NbCu3Al (#63) was studied in mBEEF, where its density of states within about 0.2 eV of the Fermi energy equals 0.446 states/eV per atom.

α-CTa2 (#164) was studied in WC, where its density of states within about 0.2 eV of the Fermi energy equals 0.242 states/eV per atom and its avg. Fermi velocity vF equals 4.415 10⁵ m/s.

bcc Fe (Im-3m) was studied in SCAN, where its density of states within about 0.2 eV of the Fermi energy equals 0.899 states/eV per atom, its avg. Fermi velocity vF equals 4.025 10⁵ m/s, its spin polarization near EF equals -60.51 % and its highest spin moment of any atom equals 2.655 μ_B. In the lab, it shows an ordered moment of 2.175 μB (α, for Fe, 300 K, spin moment).

Within GGA-PBEsol, ThCr2Si2-type NpCo2Si2 (remark: not the ground state) is found to have a density of states within about 0.2 eV of the Fermi energy of 1.717 states/eV per atom, a spin polarization near EF of 68.06 % and a highest spin moment of any atom of 3.140 μ_B.

CoSi2 (#140) was studied in HSEsol, where its density of states within about 0.2 eV of the Fermi energy equals 0.232 states/eV per atom.

Ta3W2Ru3 (#44) was studied in r²SCAN, where its density of states within about 0.2 eV of the Fermi energy equals 0.932 states/eV per atom.

Within GGA-PBEsol, MnIrCoSn (#216) is found to have a density of states within about 0.2 eV of the Fermi energy of 0.279 states/eV per atom, an avg. Fermi velocity vF of 5.895 10⁵ m/s, a spin polarization near EF of 88.44 %, a G_Hill of 67.68 GPa, an isotropic Young's modulus in the Voigt–Reuss–Hill (VRH) scheme of 183.1 GPa and an elastic stiffness c11 of 252.6 GPa.

Within LDA, Co3Ge2Te2 (R-3m) is found to have a density of states within about 0.2 eV of the Fermi energy of 1.101 states/eV per atom and a highest spin moment of any atom of 0.010 μ_B.

L12 NbRu3 (#221) was studied in r²SCAN, where its density of states within about 0.2 eV of the Fermi energy equals 1.070 states/eV per atom and its avg. Fermi velocity vF equals 5.024 10⁵ m/s.

Nb5Ta (P-62m) (on the lattice of Hf5Ta) was studied in HSE06, where its density of states within about 0.2 eV of the Fermi energy equals 1.346 states/eV per atom.

Within LDA, Sc2SeTe2 (#166) (biaxial ε∥ = +2.4%, (0001) plane) is found to have a density of states within about 0.2 eV of the Fermi energy of 0.091 states/eV per atom, an elastic strain energy of 8.185 meV per atom and a mean in-plane normal stress in the tension-positive convention of 2.211 GPa.

Within rev-vdW-DF2, Y2PbC (#194) is found to have a density of states within about 0.2 eV of the Fermi energy of 0.412 states/eV per atom.

CsCl-type RhIn (#221) was studied in r²SCAN+rVV10, where its density of states within about 0.2 eV of the Fermi energy equals 0.580 states/eV per atom and its avg. Fermi velocity vF equals 3.908 10⁵ m/s.

Within GGA-PBEsol, Hf4AuGeC2 (#187) (biaxial ε∥ = -3%, (0001) plane) is found to have a density of states within about 0.2 eV of the Fermi energy of 0.486 states/eV per atom, an elastic strain energy of 29.39 meV per atom and a mean in-plane normal stress in the tension-positive convention of -9.989 GPa.

Zr3Ga2 (#127) was studied in HSE06, where its density of states within about 0.2 eV of the Fermi energy equals 0.861 states/eV per atom.

Within GGA-PBEsol, Ir3Co4 (R3m) (+2% uniaxial strain along [1-100], other dimensions held) is found to have a density of states within about 0.2 eV of the Fermi energy of 1.204 states/eV per atom, a spin polarization near EF of -29.30 %, a highest spin moment of any atom of 1.795 μ_B, an elastic strain energy of 8.334 meV per atom and a uniaxial normal stress (compression negative) of 10.59 GPa.

TiAgGa (#194) (biaxial ε∥ = +1.5%, (0001) plane) was studied in HSE06, where its density of states within about 0.2 eV of the Fermi energy equals 0.579 states/eV per atom.

Ta4Fe3 (#191) was studied in GGA-PBEsol, where its density of states within about 0.2 eV of the Fermi energy equals 0.838 states/eV per atom, its spin polarization near EF equals -5.48 % and its highest spin moment of any atom equals 1.466 μ_B.

Within LDA, TaW2S4Se2 (#156) (biaxial ε∥ = +2.25%, (0001) plane) is found to have a density of states within about 0.2 eV of the Fermi energy of 0.286 states/eV per atom.

La2Fe2CoPtB4 (C222) (-1.5% uniaxial strain along [001]) was studied in GGA-PBEsol, where its density of states within about 0.2 eV of the Fermi energy equals 0.514 states/eV per atom, its elastic strain energy equals 3.024 meV per atom and its uniaxial normal stress (compression negative) equals -4.662 GPa.

Na2IrF6 (P-31m) (at 5 GPa) was studied in LDA (remark: doubtful: it relaxed to a cell whose proportions differ from the given one's by over 8%), where its density of states within about 0.2 eV of the Fermi energy equals 0.816 states/eV per atom, its spin polarization near EF equals -86.09 % and its highest spin moment of any atom equals 0.578 μ_B.

Pd3Au2Ga2 (#12) was studied in AM05, where its density of states within about 0.2 eV of the Fermi energy equals 0.383 states/eV per atom.

Within GGA-PBEsol, LiRu3C (#221) (keeping the LiFe3C lattice) is found to have a density of states within about 0.2 eV of the Fermi energy of 0.980 states/eV per atom, a G_Hill of 184.4 GPa, an isotropic Young's modulus in the Voigt–Reuss–Hill (VRH) scheme of 492.3 GPa, an elastic stiffness c11 of 963.7 GPa, an elastic stiffness c12 of 261.4 GPa and an elastic stiffness c44 of 116.2 GPa.

Within GGA-PBEsol, VNbCN (C2/m) (at 12 GPa) is found to have a density of states within about 0.2 eV of the Fermi energy of 0.388 states/eV per atom.